DFT results

r2SCAN+rVV10 predicts that tetragonal Mo₂B(001) on top of tetragonal WO₃(001) (remark: this method failed a lab check: work of separation) has a work of interfacial separation of 2.01 J m⁻².
HSE06 + spin-orbit coupling gives In0.375Al0.625P/MgS0.6875Se0.3125 on Ge(110) (remark: this method failed a lab check: barrier for electrons) a conduction band offset ΔEc (positive if lower in the first layer) of 0.322 eV.
r2SCAN+rVV10 with HSE06 band edges gives cubic Cu₃TaSe₄(100)/SiO₂(001) (I4̄2d) a valence band offset ΔEv (positive if lower in the substrate) of 3.53 eV and a conduction band offset ΔEc (positive if lower in the substrate) of -1.90 eV.
r2SCAN+rVV10 predicts that orthorhombic YCuS₂(001) on top of cubic Li₂Te(111) has a work of interfacial separation of 0.36 J m⁻², a minimum interfacial distance of 2.50 angstrom and an interfacial dipole shift of 0.49 eV.
r2SCAN+rVV10 gives hexagonal Ti₂AlC(0001) on top of cubic Rb₂Se(111) a minimum interfacial distance of 2.64 angstrom and an interfacial dipole shift of 3.56 eV.
r2SCAN+rVV10 predicts that the rutile-type TiO₂(110)/Al₃Sc(111) interface has an equilibrium interfacial distance d0 of 1.23 angstrom.
DFT (r2SCAN) gives largely disordered LaTa on amorphous ZrO2 (remark: a learned potential made the glass; this method failed its lab check) an effective work function of 3.602 eV.
r2SCAN+rVV10 gives the IrO₂(110)/Ga(010) interface an equilibrium interfacial distance d0 of 1.28 angstrom.
HSE06 + spin-orbit coupling predicts that the HgₓMg₁₋ₓS (x = 0.1875)/ZnSe interface (substrate: ZnSe(001)) has a conduction band offset ΔEc (positive if lower in the first layer) of 0.233 eV, a valence band offset ΔEv (positive if lower in the second layer) of -1.103 eV, a calculated energy gap of the first layer of 3.194 eV and a calculated energy gap of the second layer of 2.323 eV.
r2SCAN with hybrid band edges predicts that amorphous Be2Ga2O5 on 4H-SiC (remark: a learned potential made the glass; this method failed a lab check: barrier for electrons) has an electron tunneling barrier of -0.051 eV.
r2SCAN+rVV10 predicts that cubic SrTiO₃(100) on top of cubic PbSe(100) has a work of interfacial separation of 0.56 J m⁻², a minimum interfacial distance of 2.72 angstrom and an interfacial dipole shift of 0.01 eV.
DFT (r2SCAN) gives IrGa on diamond(001) an energy per unit interface area of 3.68 J m⁻².